Simulation summary

Q: What does r2SCAN meta-GGA give for CuZnGaSe₃ in Cm (at 300 K)?
A: The wavenumber below which vibrational modes carry 50% of the heat current is 34 cm^-1 and the wavenumber below which vibrational modes carry 90% of the heat current is 80 cm^-1.

Q: What does r2SCAN meta-GGA give for Co₂₁Sn₂B₆ in Fm3̄m (at 600 K)?
A: The wavenumber below which vibrational modes carry 50% of the heat current is 69 cm^-1 and the wavenumber below which vibrational modes carry 90% of the heat current is 166 cm^-1.

Task: estimate the r2SCAN+rVV10 result for beta-GaS in P6₃/mmc (at 600 K).
Answer: wavenumber below which vibrational modes carry 50% of the heat current 70 cm^-1 and wavenumber below which vibrational modes carry 90% of the heat current 130 cm^-1

Q: What does r2SCAN meta-GGA give for CoSbS₃ in Pnma (at 600 K)?
A: The wavenumber below which vibrational modes carry 50% of the heat current is 93 cm^-1 and the wavenumber below which vibrational modes carry 90% of the heat current is 190 cm^-1.

Q: What does r2SCAN+U give for NaVSi₂O₆ pyroxene (at 600 K)?
A: The wavenumber below which vibrational modes carry 50% of the heat current is 88 cm^-1 and the wavenumber below which vibrational modes carry 90% of the heat current is 397 cm^-1.

Task: estimate the r2SCAN+U+rVV10 result for CsTi₂Cl₇ in P2/c (at 600 K).
Answer: wavenumber below which vibrational modes carry 50% of the heat current 31 cm^-1 and wavenumber below which vibrational modes carry 90% of the heat current 220 cm^-1

Task: estimate the r2SCAN+U result for MgGaVO4 in P4122 (at 600 K).
Answer: wavenumber below which vibrational modes carry 50% of the heat current 86 cm^-1 and wavenumber below which vibrational modes carry 90% of the heat current 174 cm^-1

Q: What does r2SCAN+rVV10 give for Cd5SeS4 in R3m (at 300 K)?
A: The wavenumber below which vibrational modes carry 50% of the heat current is 33 cm^-1 and the wavenumber below which vibrational modes carry 90% of the heat current is 72 cm^-1.

Task: estimate the r2SCAN+U result for FeOF in P42/m (at 300 K).
Answer: wavenumber below which vibrational modes carry 50% of the heat current 100 cm^-1 and wavenumber below which vibrational modes carry 90% of the heat current 226 cm^-1

Q: What does r2SCAN+rVV10 give for SrCa5Se6 in C2/m (at 600 K)?
A: The wavenumber below which vibrational modes carry 50% of the heat current is 58 cm^-1 and the wavenumber below which vibrational modes carry 90% of the heat current is 122 cm^-1.

Task: estimate the r2SCAN meta-GGA result for CuSnSbS₄ in Imma (at 300 K).
Answer: wavenumber below which vibrational modes carry 50% of the heat current 32 cm^-1 and wavenumber below which vibrational modes carry 90% of the heat current 106 cm^-1

Task: estimate the r2SCAN meta-GGA result for CaPO₃ in P2₁/c (at 300 K).
Answer: wavenumber below which vibrational modes carry 50% of the heat current 55 cm^-1 and wavenumber below which vibrational modes carry 90% of the heat current 132 cm^-1

Q: What does r2SCAN+rVV10 give for SbBO₃ in P2₁/c (at 300 K)?
A: The wavenumber below which vibrational modes carry 50% of the heat current is 47 cm^-1 and the wavenumber below which vibrational modes carry 90% of the heat current is 362 cm^-1.

Q: What does r2SCAN meta-GGA give for orthorhombic CaSiN₂ (at 600 K)?
A: The wavenumber below which vibrational modes carry 50% of the heat current is 70 cm^-1 and the wavenumber below which vibrational modes carry 90% of the heat current is 535 cm^-1.

Task: estimate the r2SCAN meta-GGA result for BaMn₂As₂ in I4/mmm (at 300 K).
Answer: wavenumber below which vibrational modes carry 50% of the heat current 57 cm^-1 and wavenumber below which vibrational modes carry 90% of the heat current 163 cm^-1

Task: estimate the r2SCAN meta-GGA result for 2-MnP₄ in P1̄ (at 600 K).
Answer: wavenumber below which vibrational modes carry 50% of the heat current 152 cm^-1 and wavenumber below which vibrational modes carry 90% of the heat current 280 cm^-1

Q: What does r2SCAN meta-GGA give for Na₂Cu₃Ge₄O₁₂ in P1̄ (at 600 K)?
A: The wavenumber below which vibrational modes carry 50% of the heat current is 52 cm^-1 and the wavenumber below which vibrational modes carry 90% of the heat current is 245 cm^-1.

Task: estimate the r2SCAN meta-GGA result for K₂TiO₃ in Cmcm (at 300 K).
Answer: wavenumber below which vibrational modes carry 50% of the heat current 268 cm^-1 and wavenumber below which vibrational modes carry 90% of the heat current 509 cm^-1

Q: What does r2SCAN meta-GGA give for Rb₂TcF₆ in P3̄m1 (at 300 K)?
A: The wavenumber below which vibrational modes carry 50% of the heat current is 51 cm^-1 and the wavenumber below which vibrational modes carry 90% of the heat current is 223 cm^-1.

Q: What does r2SCAN meta-GGA give for orthorhombic Gd₂Mo₃O₁₂ (at 300 K)?
A: The wavenumber below which vibrational modes carry 50% of the heat current is 27 cm^-1 and the wavenumber below which vibrational modes carry 90% of the heat current is 178 cm^-1.

Q: What does r2SCAN meta-GGA give for CaY₂Ge₄O₁₂ in Cmme (at 600 K)?
A: The wavenumber below which vibrational modes carry 50% of the heat current is 57 cm^-1 and the wavenumber below which vibrational modes carry 90% of the heat current is 288 cm^-1.

Q: What does r2SCAN meta-GGA give for wurtzite-stannite Cu2CdGeS4 in Pmn21 (at 300 K)?
A: The wavenumber below which vibrational modes carry 50% of the heat current is 34 cm^-1 and the wavenumber below which vibrational modes carry 90% of the heat current is 55 cm^-1.

Task: estimate the r2SCAN meta-GGA result for RbTmO₂ in R3̄m (at 300 K).
Answer: wavenumber below which vibrational modes carry 50% of the heat current 87 cm^-1 and wavenumber below which vibrational modes carry 90% of the heat current 156 cm^-1

Q: What does r2SCAN meta-GGA give for Ca₅V₃O₁₂F in P1̄ (at 300 K)?
A: The wavenumber below which vibrational modes carry 50% of the heat current is 78 cm^-1 and the wavenumber below which vibrational modes carry 90% of the heat current is 308 cm^-1.

Task: estimate the r2SCAN+U result for SrNi(SO₄)₂ in R3̄ (at 600 K).
Answer: wavenumber below which vibrational modes carry 50% of the heat current 67 cm^-1 and wavenumber below which vibrational modes carry 90% of the heat current 218 cm^-1

Task: estimate the r2SCAN+rVV10 result for SiTe in Cmc21 (at 600 K).
Answer: wavenumber below which vibrational modes carry 50% of the heat current 57 cm^-1 and wavenumber below which vibrational modes carry 90% of the heat current 222 cm^-1

Task: estimate the r2SCAN+U result for CaVSi2O6 in C2/c (at 600 K).
Answer: wavenumber below which vibrational modes carry 50% of the heat current 95 cm^-1 and wavenumber below which vibrational modes carry 90% of the heat current 352 cm^-1

Task: estimate the r2SCAN meta-GGA result for ZnAlCr₄S₈ in F4̄3m (at 300 K).
Answer: wavenumber below which vibrational modes carry 50% of the heat current 56 cm^-1 and wavenumber below which vibrational modes carry 90% of the heat current 147 cm^-1

Q: What does r2SCAN meta-GGA give for CuAl₃Se₅ in P1 (at 300 K)?
A: The wavenumber below which vibrational modes carry 50% of the heat current is 32 cm^-1 and the wavenumber below which vibrational modes carry 90% of the heat current is 59 cm^-1.

Q: What does r2SCAN meta-GGA give for FrCaBO3 in P213 (at 300 K)?
A: The wavenumber below which vibrational modes carry 50% of the heat current is 29 cm^-1 and the wavenumber below which vibrational modes carry 90% of the heat current is 226 cm^-1.

Task: estimate the r2SCAN meta-GGA result for tetragonal ZrOS (at 600 K).
Answer: wavenumber below which vibrational modes carry 50% of the heat current 135 cm^-1 and wavenumber below which vibrational modes carry 90% of the heat current 462 cm^-1

Task: estimate the r2SCAN meta-GGA result for AgPtTeO₆ in C2/c (at 300 K).
Answer: wavenumber below which vibrational modes carry 50% of the heat current 65 cm^-1 and wavenumber below which vibrational modes carry 90% of the heat current 153 cm^-1